TaNbRu6 (P4/mmm)
functional: PET-OMat-S (machine-learned potential)
formation enthalpy: -0.14 eV per atom